DFT results

harmonic transition-state theory on rev-vdW-DF2 predicts that the surface reaction SiI2(a) → SiI(a) + I(a) on the Si termination of hexagonal MoSi2(10-11) (remark: this method missed its lab check on barriers; the surface itself rearranges) has a log10 of the forward rate coefficient in s⁻¹ at 200 °C of 11.8, a log10 of the forward rate coefficient in s⁻¹ at 300 °C of 11.9, a log10 of the forward rate coefficient in s⁻¹ at 400 °C of 12.0 and a log10 of the reverse reaction rate per site in s⁻¹ at unit coverages and 300 °C of 6.6. one-shot HSE06 on r2SCAN+rVV10 orbitals and geometries predicts that a vacuum-separated ZrO2 (-111) slab containing 6 cation layers and constructed from the monoclinic structure (space group P21/c) (bare surfaces, 1 Ta-for-Zr and 1 N-for-O substitutions per 44 Å² cell, dopants in the second cation layer) (remark: not checked against measurements) has a solution energy, taking up monoclinic TaON and giving off monoclinic ZrO2 of 0.310 eV per Ta. HISS predicts that an O vacancy near the Al2O3/cation-terminated In0.5Ga0.5As(001) interface (2.0 Å into the amorphous Al2O3 from interface 1, the upper cation-terminated (001) face of In0.5Ga0.5As against Al2O3, total charge 0, reaction: the O vacancy + H2 → 2 H on its cations) (remark: one path at one site in one model; not checked against measurements) has an initial-state energy relative to the isolated neutral site and gas-phase H2 of 0.05 eV, a TS energy referenced to the separated reactants, neutral site and gas-phase H2 of 0.75 eV and a ΔE_FS vs. neutral site + H2(g) of -1.33 eV. LDA + Landauer transport gives Co at the Σ9 (111)/(-1-15)[1-10] asymmetric tilt grain boundary in fcc Cu (substitutional solute on the Cu site, 1.0 atoms nm⁻²) (remark: the same calculation in r2SCAN missed its lab check on pure metals' clean boundaries; a lower structure may exist; the solute hardly binds there; the solute's site lies off the boundary plane; what a magnetic solute adds depends strongly on the functional; may not be converged) an impurity-induced excess boundary resistance (resistance × area) of 0.091 fΩ m², a resistance-area product of 0.231 fΩ m², a mean electron reflectivity seen from the (111) grain of 20.1 %, a mean electron reflectivity seen from the (-1-15) grain of 21.2 % and a ballistic Landauer conductance per unit area of 0.8926 ×10¹⁵ S/m². r2SCAN+rVV10 gives a free-standing (110) film of 2 cation layers cut from tetragonal (P42/nmc) ZrO2 (indexed on a 3.6 × 3.6 × 5.2 Å cell, in-plane lattice relaxed, with areas as cut, bare) (remark: not checked against measurements; the film left that phase as it relaxed, and what it became depends on the search) an ε_2, the smaller in-plane principal strain relative to bulk (tensile positive) of -9.59 %, a maximum principal in-plane strain vs. the bulk lattice (tensile > 0) of 8.44 % and an energy saved by letting the in-plane lattice relax of 469.5 meV per cation. r2SCAN predicts that an O atom (bonded to 3 Ga; 3.97 Å from the defect) (the lower in shift of 2 such) at an O vacancy holding one H (charge -1; as H on metal; the missing O was bonded to 3 Ga; nearest metals Ga at 1.7 Å, Ga at 1.9 Å, Ga at 2.1 Å, Ga at 3.1 Å and Ga at 3.3 Å) in amorphous-phase Ga2O3 (remark: not checked against measurements; a learned potential made the glass; metals trap two of the electrons; includes a lasting rearrangement of the glass; without the cell's charged background, about 0.2 eV higher per unit of positive charge; with the core hole its sign may differ) has an initial-state O 1s core-level shift (CLS) from the mean O binding energy in the defect-free film of 0.04 eV and a ΔE_B(O 1s, initial state) with respect to the same site in the defect-free cell of -0.14 eV. r2SCAN+rVV10 predicts that the reaction H* + H* → H2(g) (recombinative desorption) at two bonded surface atoms (Ga-H and N-H) on otherwise clean GaN(10-10), strained by −1.5% in its plane (1.28 nm² cell) has a transition-state interatomic distance of the H–H bond made in the reaction of 0.94 Å, a d(Ga–H) at the TS (bond cleaved) of 1.87 Å, a d(N–H) at the TS (bond cleaved) of 1.55 Å and a lower bound on the size of the imaginary frequency along the reaction coordinate at the TS of 1223 cm^-1. r2SCAN predicts that the vacancy-Ca pair (Vac_Al–Ca_Al) in wurtzite aluminum nitride (μ_tot(q = -2) = 2 μB, μ_tot(q = -3) = 1 μB, q = -2 in a metastable atomic configuration) (remark: the pair isn't bound at some charges; such values missed their lab check) has a reorganization energy in charge state -2, from the optimized geometry of charge state -3 of 0.46 eV, a Huang–Rhys S of the final charge state -2 after a vertical transition at the geometry of charge state -3 of 7.3, an energy of the effective phonon mode at charge -2, 1D configuration coordinate for the -2/-3 transition of 48 meV, a reorganization energy in charge state -3, from the optimized geometry of charge state -2 of 0.61 eV, a Huang–Rhys S of the final charge state -3 after a vertical transition at the geometry of charge state -2 of 9.2 and an energy of the effective phonon mode at charge -3, 1D configuration coordinate for the -2/-3 transition of 56 meV. PBEsol on r2SCAN geometries predicts that Ti-site Au (Au_Ti) in Ti3SiC2 (titanium silicon carbide) in P6_3/mmc (most favorable crystallographically distinct site) (remark: not checked against measurements) has a solution energy of Au relative to bulk Au and bulk Ti of 4.35 eV. RPBE on r2SCAN geometries gives the recoil ejection of Mo from the surface of initially bare Mo(110), then modified (added H: 10.7 per nm²) (kick along the outward normal to the Mo atom, which has 10 Mo-Mo and 3 Mo-H bonds to the surface and lies 1.06 Å below the highest atom, 0.84 nm² cell at 0 K) (remark: the same calculation in r2SCAN missed its lab check on differences between elements' cohesive energies) an unrelaxed removal energy of neutral Mo (all atoms fixed) of 7.64 eV. r2SCAN predicts that a Ga atom (bonded to 4 O; 3.73 Å from the defect) at interstitial H (charge -1; as H on metal; nearest metals In at 1.8 Å, In at 2.1 Å, Zn at 3.0 Å, In at 3.1 Å and In at 3.4 Å) in amorphous In-Ga-Zn oxide (In:Ga:Zn = 4:1:1) (remark: such values missed their lab check; a learned potential made the glass; usually not the lowest form at this charge) has a nuclear quadrupole coupling constant C_Q of ⁷¹Ga of -7.8 MHz and an EFG asymmetry parameter η of 0.71. LAK on r2SCAN geometries gives an O atom (bonded to 4 Zn at 1.97 to 2.04 Å) in In-Zn-O in the amorphous phase (In:Zn at. ratio 1:5) (undefected host, quenched structure no. 6) (remark: such values missed their lab check; a learned potential made the glass) an electric quadrupole coupling constant C_Q of the O-17 nucleus of 2.64 MHz. r2SCAN molecular dynamics predicts that one impact of a neutral 50 eV Ar atom on initially clean Si(100)-p(2×2) buckled-dimer surface with F at a coverage of 13.5 × 10¹⁴ cm⁻² (incidence angle 0° from the normal, aiming point displaced 0.1 Å from the centre of the widest gap between the outermost atoms, closest approach of the incident line 1.44 Å to F 0.5 Å down and 0.89 Å to Si 3.5 Å down from the top, substrate temperature 0 K, depths taken below the uppermost host atom, with negative values above it) (remark: the slab is thin for this impact; one trajectory, not a mean) has an instantaneous depth of the bombarding particle 0.8 fs into the trajectory of -3.00 Å, an instantaneous depth of the bombarding particle 5 fs into the trajectory of -2.35 Å, an instantaneous depth of the bombarding particle 9.2 fs into the trajectory of -1.70 Å, an instantaneous depth of the bombarding particle 13.4 fs into the trajectory of -1.05 Å, an instantaneous depth of the bombarding particle 17.7 fs into the trajectory of -0.40 Å and an instantaneous depth of the bombarding particle 22.2 fs into the trajectory of 0.24 Å. TASK on r2SCAN+rVV10 geometries predicts that 2H-MoS2 (P63/mmc) with F on 6.25% of the S sites (2.3×10²¹ cm⁻³) (bulk layered crystal, periodic array of neutral dopants, at the undoped r2SCAN+rVV10 lattice, site symmetry m, no spin-orbit coupling) (remark: not checked against measurements; the band edge that is followed isn't the host's outermost in this method) has a calculated undoped host band gap of 1.226 eV. Measurements on TiN (Fm-3m) find a work function of 4.7 eV. r2SCAN+rVV10 on rescaled PBEsol geometries predicts that a (153) slab of TiN (titanium nitride) in Fm-3m (bulk-terminated steps on Ti-terminated (111) terraces, most stable edge termination in PBEsol at chemical potentials midway between the elemental limits, lowest-coordinated atom Ti (CN = 3), N excess of 1 per step period versus bulk plus terraces) (remark: not checked against measurements; run without spin, though a magnetic state lies lower) has a work function of 3.40 eV. r2SCAN+rVV10 gives the band of the symmetric C-H stretch of CH3 bonded to C (one mode per cell) at the reacting site after the step O-H* + SiMe3(OEt) → O-SiMe2(OEt)* + CH4 on α-cristobalite SiO2(101) with 4.9 single silanols per nm² (1.6 nm² cell) (remark: the product may have lower forms) an average length of the stretching bonds of 1.093 Å and an interatomic force constant along the bond axis, from the Cartesian Hessian of 30.1 eV/Å².